Calculated properties

| Compound | Space group | System | Functional | Remark | Result |
|---|---|---|---|---|---|
| reaction NbH3Cp2(g) + 2 SiH3N(CH3)2(g) → NbSi2(s) + 2 CpH(g) + 2 CH3NCH2(g) + 9/2 H2(g) | - | - | RPBE//rev-vdW-DF2 | this method missed its lab check, putting depositions too far uphill | ZPE-uncorrected reaction energy (electronic energies only) 1.56 eV; reaction Gibbs energy at 200 °C with all gaseous species at partial pressures of 1 bar -2.26 eV; reaction Gibbs energy at 300 °C with all gaseous species at partial pressures of 1 bar -2.97 eV; reaction Gibbs energy at 400 °C with all gaseous species at partial pressures of 1 bar -3.68 eV |
| free-standing 4-cation-layer (0001) slab of hexagonal P-3m1 La2O3 | - | 3 NH in place of O on every face per 53 Å² cell, 2×2 surface cell, indices w.r.t. the 3.9 × 3.9 × 6.1 Å cell | r²SCAN+rVV10 | the same calculation in HSE06 missed its lab check; sensitive to the arrangement of H; the k-mesh can miss a band edge | ionization energy from the bulk VBM averaged over both surfaces 5.46 eV |
| In-Ga-Zn oxide (amorphous, 3:2:1 metal atomic ratio) | - | Zn atom (with a share of the trapped electrons; neighbours O at 1.96, 2.06 and 2.16 Å; nearest metal Ga at 2.33 Å; 1.83 Å from the defect) at an O vacancy holding one H (charge -1; as H on metal; the missing O was bonded to 1 In, 1 Ga and 2 Zn; nearest metals Ga at 1.8 Å, Zn at 1.8 Å, In at 2.4 Å, Zn at 2.4 Å and Ga at 2.6 Å) | DFT-r2SCAN | not checked against measurements; a learned potential made the glass; it may ionize in a larger cell; metals trap two of the electrons, and in HSE06 such forms are almost never as stable as charge +1; without the cell's charged background, about 0.2 eV higher per unit of positive charge; with the core hole its sign may differ | initial-state contribution to the Zn 1s binding energy shift from the average over Zn atoms in the defect-free film 0.58 eV; initial-state Zn 1s core-level binding energy shift relative to the same atom in the defect-free structure 0.21 eV |
| amorphous InGaZnO4 with 6.9 OH groups/nm² | - | N atom (bonded to 2 C and Si, and to Ga of the surface) of intact adsorbed SiH2(NEt2)2, adsorbed at a surface density of 0.43 × 10¹⁴ per cm² | r²SCAN on r²SCAN+rVV10 geometries | one small patch, and a learned potential made the glass; the surface is metastable, as it has a lower form; at best metastable, as a reacted form is lower; a bond of the surface opens | ground-state Bader charge of N -1.36 e; final-state partial charge on N from Bader analysis, including the charge of the core hole -1.25 e; change in adsorbate Bader electron population from the ground state to the core-hole state (overestimates electron transfer) 0.26 |
| Os | P63/mmc, no. 194 | C_{i} diffusion, C in 3-fold Os coordination at the rate-determining saddle point for three-dimensional diffusion | DFT-r2SCAN | - | net Bader charge of carbon -0.72 e; QTAIM atomic basin volume of C 6.8 Å3 |
| HOCl-mediated oxidation of the silicon model compound SiH(SiH3)2–H at the Si–H bond in aqueous solution | - | oxidation by a one-step mechanism, 1 mol dm⁻³ etchant, 3 explicit water molecules added | DLPNO-CCSD(T)/CBS//B3LYP-D4 plus ωB97M-V/SMD solvation | this method missed its lab check; only the oxidant's O transfer was searched, and its Cl transfer may be much faster | log10 of the Eyring rate constant per bond (s⁻¹) at 25 °C and 1 M etchant -11.1 |
| gaseous InMe(NH3) | - | name: ammine(methyl)indium | G0W0@ωB97X-D3(BJ)//ωB97X-D3(BJ) | not checked against measurements | binding energy of occupied level 2, counted from the highest, with levels of like energy grouped 10.4 eV; binding energy of occupied level 3, counted from the highest, with levels of like energy grouped 12.6 eV; binding energy of occupied level 4, counted from the highest, with levels of like energy grouped 12.9 eV; binding energy of occupied level 5, counted from the highest, with levels of like energy grouped 12.9 eV; binding energy of occupied level 6, counted from the highest, with levels of like energy grouped 17.4 eV; binding energy of occupied level 7, counted from the highest, with levels of like energy grouped 20.7 eV |
| (111) face of silicon in which each topmost atom carries one OH | - | surface O atom (bonded to 2 H and Si; donating an H bond to Br, donating an H bond to O; 0.1 Å below the adsorbate-free surface's top heavy atom) beside reacted HBr (split into Br (with no bond to the surface) and H (on O)), adsorbed at a surface density of 0.87 × 10¹⁴ per cm² | r²SCAN ΔSCF on r²SCAN+rVV10 geometries | its lab check passed, but had no case like this; an idealized termination; other products may be lower | O 1s binding energy (referenced to the vacuum level of the adsorbate-free surface, calibrated to one measured line) 538.23 eV |
| NV | P-6m2, no. 187 | added Pt atom, on a V site, having kicked out the V atom | DFT-r2SCAN | - | net Bader charge of platinum 0.08 e; atomic magnetic moment of platinum 0 Bohr magnetons; relaxation volume ΔV_rel 24.7 Å3; closest Pt-N contact 1.98 angstrom; closest Pt-V contact 2.19 angstrom |
| clean W(110) surface | - | surface W atom (bonded to 10 W, and to Cl and Si of the adsorbate; 0.1 Å above the adsorbate-free surface's top heavy atom) beside intact adsorbed SiH2Cl2, adsorbed at a surface density of 0.88 × 10¹⁴ per cm² | PBEsol ΔSCF on r²SCAN+rVV10 geometries | its lab check passed, but had no case like this; at best metastable, as a reacted form is lower | W 4f7/2 BE (vs. E_F, one-point calibration to experiment) 31.31 eV; W 4f7/2 chemical shift referenced to the substrate's own W 4f7/2 line -0.08 eV |
| As_Ga centre near the interface of HfO2-capped GaAs(110) | - | interface 2, lower (110) surface of GaAs adjoining HfO2: site 1.1 Å within GaAs, bonded to 3 As + 1 O | HISS | one site in one model; one charge is only metastable; includes a wider rearrangement of the stack; the defect moves or rebonds away from this site; not converged with the cell's size; the same calculation in HSE06 missed its lab check | ε(-2/-3) − E_VBM, GaAs 1.63 eV; ε(-2/-4) − E_VBM, GaAs 1.65 eV; ε(-3/-4) − E_VBM, GaAs 1.67 eV |
| SiH3 adsorbed on a CoSi2(111) slab, Si-terminated and precovered with 3.4 EtCp per nm² | - | in-plane cell area 1.49 nm² | optB88-vdW//rev-vdW-DF2 | the same calculation in rev-vdW-DF2 missed its lab check on clean surfaces; the surface itself rearranges; the layer has a lower arrangement that the search missed; the clean surface's cell may differ in width | ΔΔE_ads vs. clean surface (positive = weaker binding) -0.10 eV |
| Ge dangling-bond defect of the Ge_2O≡Ge type near the interface of GeO2 on Ge(001) | - | 0.9 Å into the Ge from interface 1, total charge 0, reaction: Ge-H + NH3 → Ge-NH2 + H2 | RPBE | one path at one site in one model; the bonds that change differ from those named; an end point may not be fully relaxed; may include a change elsewhere in the stack; the path dips below its start; not checked against measurements | E_FS − E_IS -0.49 eV |
| an extra Mo atom in amorphous MgAl2O4 | - | charge +1, Fermi level at mid-gap, mean over cells' lowest sites | HSE06 on r²SCAN geometries | not checked against measurements; a learned potential made the glass | solution energy (atomic Mo reference) -1.75 eV |
| InAlP2, P-4m2 phase, with 6.25% of P replaced by Si (1.4 × 10^21 cm^-3) | - | periodically doped ordered alloy, neutral impurities, r2SCAN cell parameters from before doping, excluding SOC | DFT-r2SCAN | not checked against measurements | energy of the VBM above the Fermi level for the undoped host at the same hole concentration, assuming rigid bands 0.297 eV; g(E_F) of the undoped host in the rigid-band model at equal hole concentration 9.4e+21 per eV per cm³ |
| Si0.5Ge0.5(100)-(2×1), with one H on each dimer atom, then modified (added O: 0.8 per nm²) | - | recoil ejection of SiO from the surface, kick along the outward normal to the group SiO as a whole with ligands that it shared with its neighbours, which has 3 Si-Ge and 1 O-Si bonds to the surface and whose Si lies 2.83 Å below the highest atom, 1.22 nm² cell at 0 K, one trajectory after a recoil of 10.31 eV | r²SCAN molecular dynamics | - | magnetization integrated over the atomic spheres of the SiO at 8.09 fs 0.00 Bohr magnetons; magnetization integrated over the atomic spheres of the SiO at 16.82 fs 0.00 Bohr magnetons; magnetization integrated over the atomic spheres of the SiO at 27.3 fs 0.04 Bohr magnetons; magnetization integrated over the atomic spheres of the SiO at 40.8 fs 0.04 Bohr magnetons; magnetization integrated over the atomic spheres of the SiO at 54.3 fs 0.11 Bohr magnetons; magnetization integrated over the atomic spheres of the SiO at 70.8 fs 0.27 Bohr magnetons |
| bimolecular gas-phase exchange RhCl3 + In(CH3)3 → Rh(CH3)Cl2 + In(CH3)2Cl | - | - | PW6B95-D3(BJ)//ωB97X-D3(BJ) | not checked against measurements; a ground state's spin is unsure; part of the path wasn't followed, so the barrier may be higher | enthalpy of the singlet transition state relative to the separated reactants at 298 K -135.0 kJ/mol |
| AlAs | F-43m | in compression along [100], other stresses relaxed | RPBE | - | compressive load per unit instantaneous area at 12% axial shortening 6.34 GPa; compressive load per unit instantaneous area at 14% axial shortening 6.92 GPa; compressive load per unit instantaneous area at 16% axial shortening 7.45 GPa; compressive load per unit instantaneous area at 18% axial shortening 7.85 GPa; compressive load per unit instantaneous area at 20% axial shortening 8.15 GPa; compressive load per unit instantaneous area at 22% axial shortening 8.24 GPa |
| clean RuAl(110) surface | - | C atom (bonded to H, 2 C and Zr; one of 5 alike) of intact adsorbed ZrCp(NMe2)3, adsorbed at a surface density of 1.00 × 10¹⁴ per cm² | r²SCAN ΔSCF on r²SCAN+rVV10 geometries | not checked against measurements; the hole is probably overscreened in this small cell; a charge-transfer final state, so the main line may lie higher | core-level C 1s binding-energy shift (relative to C bonded to H, 2 C and Zr in gaseous ZrCp(NMe2)3, after adding the adsorbate-free surface's work function) -0.12 eV |
| cubic GaP | - | defect pair of an O-for-P substitution and a S-for-P substitution (OP–SP), charge +1, spin 1/2, about Cs symmetry, nucleus: Ga with 2 P at 2.37 Å and 1 S at 2.46 Å, with the most spin | DD-PBE0 on HSE06 geometries | this charge is never the stable one | net spin within the atom's Voronoi cell 0.392 electrons |
| the aqueous cleavage of the Ti-N bond of Ti(OH)3-NHTi(OH)3 (a cluster model of the oxidised surface of a nitride of Ti) by NH2OH (by its O) | - | 3 further explicit waters, etchant at 1 mol/L, a path on which the metal first binds the new group | PBE0-D3(BJ)/SMD//B3LYP-D4 | this method missed its lab check; no saddle was found, so a constrained structure stands in for it; includes the metal's uptake of water; the metal may hold too few waters; forms with a further bridge, which can be much lower, were left out | ΔG‡(TS2) with respect to the separated reactants for Ti–N bond scission at 25 °C -10.3 kJ/mol |
| gaseous SiHFBr | - | name: bromofluorosilyl radical | binary-encounter-Bethe (BEB) theory on Hartree-Fock orbitals with an ωB97M-V threshold | this method missed its lab check | maximum total electron ionization cross section σ_max 7.87 Å² |
| monoclinic HfO2 | - | defect pair of a N-for-O substitution and Cu at an interstitial site (N_{O}–Cu_{i}), charge 0, on the O site with 4 Hf at 2.14 to 2.25 Å, atom: Hf with 6 O at 2.08 to 2.33 Å, 1 N at 2.17 Å and 1 Cu at 2.56 Å, 2.2 Å from the defect | r²SCAN ΔSCF | such values missed their lab check, which had only other elements; the frozen core may make Hf's shifts 10 to 20% too large | Hf 4f XPS chemical shift relative to the defect-free host -0.51 eV; Hf 4f initial-state CLS vs. defect-free bulk -0.32 eV; final-state term of the Hf 4f CLS (referenced to the defect-free bulk) -0.19 eV |
| amorphous Ga-Zn mixed oxide with a molar Ga-to-Zn ratio of 5:1 | - | O atom (bonded to 3 Ga at 1.83 to 1.89 Å) (the lower in coupling of 2 such), pristine structure from quench run 6 | r²SCAN with semicore states | such values missed their lab check; a learned potential made the glass | ¹⁷O C_Q 5.80 MHz |